formula  space group  theory  result
V4W3Al  R3m, No. 160  DFT (r2SCAN)  mass density 11.20 g cm⁻³; energy relative to competing phases 61 meV per atom; cohesive energy (E_coh) 5.90 eV/atom; DOS at E_F 0.74 per eV per atom
MnPt  P4/mmm  DFT (r2SCAN)  mass density 14.13 g cm⁻³; energy relative to competing phases -172 meV per atom; cohesive energy (E_coh) 5.21 eV/atom; DOS at E_F 0.09 per eV per atom
NiIn31Te16S32  Cm, No. 8  r2SCAN+rVV10  mass density 4.52 g cm⁻³; energy relative to competing phases 55 meV per atom; cohesive energy (E_coh) 3.41 eV/atom
PuReB2  Pnma  DFT (r2SCAN)  mass density 14.76 g cm⁻³; energy relative to competing phases 31 meV per atom; cohesive energy (E_coh) 6.23 eV/atom; DOS at E_F 0.75 per eV per atom
Al8C32AsN15H32Br24  P1, No. 1  r2SCAN+D4  mass density 2.66 g cm⁻³; energy relative to competing phases 219 meV per atom
VMnB3  Cmcm, No. 63  DFT (r2SCAN)  mass density 5.73 g cm⁻³; energy relative to competing phases -2 meV per atom; cohesive energy (E_coh) 5.97 eV/atom; DOS at E_F 0.33 per eV per atom
ZnNi9O10  P-1  r2SCAN+U  mass density 6.80 g cm⁻³; energy relative to competing phases 13 meV per atom
Li2BaIn  Pmmn, No. 59  DFT (r2SCAN)  mass density 3.66 g cm⁻³; energy relative to competing phases 19 meV per atom; cohesive energy (E_coh) 2.21 eV/atom; DOS at E_F 0.78 per eV per atom
BaTbAgS3  C2/m, No. 12  DFT (r2SCAN)  mass density 5.56 g cm⁻³; energy relative to competing phases 16 meV per atom
Ba16Hf7ZrO32  P4/mmm  PBE0  mass density 7.20 g cm⁻³; energy relative to competing phases 0 meV per atom
YCu6Ga6  Immm  DFT (r2SCAN)  mass density 7.94 g cm⁻³; energy relative to competing phases -23 meV per atom; cohesive energy (E_coh) 3.73 eV/atom; DOS at E_F 0.22 per eV per atom
CaZnTi2O6  R3  DFT (r2SCAN)  mass density 4.43 g cm⁻³; energy relative to competing phases 31 meV per atom; cohesive energy (E_coh) 6.02 eV/atom